First-principles data

Crystal; Case; Theory; Remark; Result
Si3N4(0001) (β phase, NH2: 6.0 nm⁻², NH: 6.0 nm⁻²); "N atom (in Cl5H5HfN3Si2; bonded to H, Si and Hf) of the adsorbed product of the step Hf-N-H* + Si2Cl6 → Hf-N-Si(SiCl3)Cl2* + HCl (earlier: HfCl4 binds at N-H and loses Cl as HCl, then NH3 replaces the grafted group's Cl with NH2, releasing HCl (three times); SiCl3 = trichlorosilyl), areal coverage of 0.67 per square nanometer"; HSE06 ΔSCF on r2SCAN+rVV10 geometries; "its lab check passed, but had no case like this; the product may have lower forms"; "N 1s core ionization energy (relative to the vacuum level of the surface with no adsorbate, calibrated using one experimental peak) 400.19 eV; N 1s relative binding energy (substrate line set to zero) -0.25 eV"
Ru(0001) with 1 ML of H in fcc sites; "N atom (in C12H31MoN4, which has no bond to the surface; bonded to 2 C and Mo) of reacted Mo(NtBu)2(NMe2)2 (turned into C12H31MoN4 (with H from the slab, with no bond to the surface)), areal coverage of 0.63 per square nanometer"; r2SCAN ΔSCF on r2SCAN+rVV10 geometries; "its lab check passed, but had no case like this; other products may be lower; a charge-transfer final state, so the main line may lie higher"; N 1s core-level binding energy (CLBE, Fermi-level reference, aligned to one measured peak) 398.79 eV
hydroxylated anatase TiO2 (001) facet with 4.7 singly coordinated OH groups per nm²; N atom (bonded to H, N and C) of intact adsorbed benzotriazole, areal coverage of 0.78 per square nanometer; HSE06 ΔSCF on r2SCAN+rVV10 geometries; "its lab check passed, but had no case like this; the real surface's full reconstruction is left out"; N 1s core ionization energy (relative to the vacuum level of the surface with no adsorbate, calibrated using one experimental peak) 406.88 eV
hydroxylated monoclinic HfO2(-111), with 2.3 terminal OH and 2.3 bridging OH per nm²; "N atom (bonded to 2 C and W, and to Hf of the surface; one of 2 alike) of intact adsorbed W(NtBu)2(NMe2)2, coverage 0.57 per nm²"; PBEsol ΔSCF on r2SCAN+rVV10 geometries; "its lab check passed, but had no case like this; at best metastable, as a reacted form is lower"; N 1s core ionization energy (relative to the vacuum level of the surface with no adsorbate, calibrated using one experimental peak) 403.19 eV
AlN(10-10) with one NH2 on each surface Al atom and one H on each surface N atom; "surface N atom (bonded to H and Al, and to Si of the adsorbate; accepting an H bond from N, donating an H bond to N; level with the adsorbate-free surface's top heavy atom) beside the adsorbed product of the step N-H* + SiH3(NiPr2) → N-SiH3* + HNiPr2, areal coverage of 1.08 per square nanometer"; PBEsol ΔSCF on r2SCAN+rVV10 geometries; "its lab check passed, but had no case like this; the product may have lower forms"; "N 1s core ionization energy (relative to the vacuum level of the surface with no adsorbate, calibrated using one experimental peak) 401.51 eV; N 1s relative binding energy (substrate line set to zero) 0.57 eV"
amorphous Al2O3 with 7.2 OH per nm²; "N atom (bonded to C and W; accepting an H bond from O) of intact adsorbed W(NtBu)2(NMe2)2, coverage 0.45 per nm²"; HSE06 ΔSCF on r2SCAN+rVV10 geometries; "its lab check passed, but had no case like this; one small patch, and a learned potential made the glass; the surface is metastable, as it has a lower form; at best metastable, as a reacted form is lower"; N 1s core ionization energy (relative to the vacuum level of the surface with no adsorbate, calibrated using one experimental peak) 402.37 eV
amorphous InGaZnO4 with 6.9 OH groups/nm²; "N atom (in C8H19N2Ta; bonded to C and Ta) of the adsorbed product of the step O-H* + O-Ta(NtBu)(NEt2)2* → (O)2Ta(NtBu)(NEt2)* + HNEt2 (earlier: Ta(NtBu)(NEt2)3 binds at O-H and loses NEt2 as HNEt2), areal coverage of 0.86 per square nanometer"; HSE06 ΔSCF on r2SCAN+rVV10 geometries; "its lab check passed, but had no case like this; one small patch, and a learned potential made the glass; the surface is metastable, as it has a lower form; the product may have lower forms"; N 1s core ionization energy (relative to the vacuum level of the surface with no adsorbate, calibrated using one experimental peak) 400.88 eV
bare Cu(111) surface; N atom (bonded to 2 C and Ge, and to Cu of the surface) of intact adsorbed Ge(NMe2)4, areal coverage of 1.14 per square nanometer; PBEsol ΔSCF on r2SCAN+rVV10 geometries; "its lab check passed, but had no case like this; the hole is probably overscreened in this small cell"; N 1s core-level binding energy (CLBE, Fermi-level reference, aligned to one measured peak) 399.43 eV
dimerized (100) surface of Si0.5Ge0.5 with (2×1) periodicity and one hydrogen atom adsorbed on each dimer atom; "N atom (in C6H18AlN3; bonded to 2 C and Al, and to Si of the surface) of reacted Al(NMe2)3 (inserted into a surface Ge-Si bond), areal coverage of 0.82 per square nanometer"; PBEsol ΔSCF on r2SCAN+rVV10 geometries; "its lab check passed, but had no case like this; one random arrangement of the alloy; other products may be lower"; N 1s core ionization energy (relative to the vacuum level of the surface with no adsorbate, calibrated using one experimental peak) 404.47 eV
hydroxyl-terminated hexagonal La2O3(0001) with a surface OH density of 10.0 nm⁻²; "N atom (in C4H12N2Zr; bonded to 2 C and Zr; one of 2 alike) of the adsorbed product of the step O-H* + O-Zr(NMe2)3* → (O)2Zr(NMe2)2* + HNMe2 (earlier: Zr(NMe2)4 binds at O-H and loses NMe2 as HNMe2), areal coverage of 0.83 per square nanometer"; HSE06 ΔSCF on r2SCAN+rVV10 geometries; "its lab check passed, but had no case like this; one of several forms of this termination; the surface is metastable, as it has a lower form; the product may have lower forms; a little less sure, as it converged slowly"; N 1s core ionization energy (relative to the vacuum level of the surface with no adsorbate, calibrated using one experimental peak) 400.95 eV
TMS-functionalized α-cristobalite SiO2(101) with 2.4 O-TMS and 2.4 OH per nm²; "N atom (in a molecule with no bond to the surface; bonded to 2 C and Si; one of 3 alike) of intact adsorbed SiH(NMe2)3, areal coverage of 0.61 per square nanometer"; r2SCAN ΔSCF on r2SCAN+rVV10 geometries; "its lab check passed, but had no case like this; one of several forms of this termination"; N 1s core ionization energy (relative to the vacuum level of the surface with no adsorbate, calibrated using one experimental peak) 403.47 eV
Ir(111) surface with a 1/4 ML (2×2) oxygen overlayer in fcc hollow sites; "N atom (in C3CoNO4; bonded to O and Co, and to Ir of the surface) of reacted Co(CO)3(NO) (split into C2CoNO3 (on Ir) and CO (on Ir and O)), areal coverage of 0.98 per square nanometer"; r2SCAN ΔSCF on r2SCAN+rVV10 geometries; "its lab check passed, but had no case like this; other products may be lower"; N 1s core-level binding energy (CLBE, Fermi-level reference, aligned to one measured peak) 400.03 eV
bare Co(0001) surface; N atom (bonded to 2 C) of intact adsorbed 1,2,4-triazole, areal coverage of 1.19 per square nanometer; PBEsol ΔSCF on r2SCAN+rVV10 geometries; "its lab check passed, but had no case like this; a charge-transfer final state, so the main line may lie higher"; N 1s core-level binding energy (CLBE, Fermi-level reference, aligned to one measured peak) 399.10 eV
pristine p(2×2)-reconstructed Ge(100) with buckled dimers; "N atom (in C6H18N3Ti; bonded to 2 C and Ti; one of 2 alike) of the adsorbed product of the step Ti(NMe2)4 → Ti(NMe2)3* + NMe2*, areal coverage of 0.78 per square nanometer"; r2SCAN ΔSCF on r2SCAN+rVV10 geometries; "its lab check passed, but had no case like this; the product may have lower forms"; N 1s core ionization energy (relative to the vacuum level of the surface with no adsorbate, calibrated using one experimental peak) 403.16 eV
bare InP(110) surface; N atom (bonded to 2 C and Hf, and to In of the surface) of intact adsorbed HfCp(NMe2)3, areal coverage of 0.68 per square nanometer; HSE06 ΔSCF on r2SCAN+rVV10 geometries; its lab check passed, but had no case like this; N 1s core ionization energy (relative to the vacuum level of the surface with no adsorbate, calibrated using one experimental peak) 403.35 eV
hydroxylated bixbyite In2O3(111) surface with 3.4 bridging OH groups per nm²; "N atom (in C4H13N2Si; bonded to 2 C and Si, and to In of the surface) of the adsorbed product of the step O-H* + SiH(NMe2)3 → O-SiH(NMe2)2* + HNMe2, areal coverage of 0.56 per square nanometer"; HSE06 ΔSCF on r2SCAN+rVV10 geometries; "its lab check passed, but had no case like this; the product may have lower forms"; N 1s core ionization energy (relative to the vacuum level of the surface with no adsorbate, calibrated using one experimental peak) 403.52 eV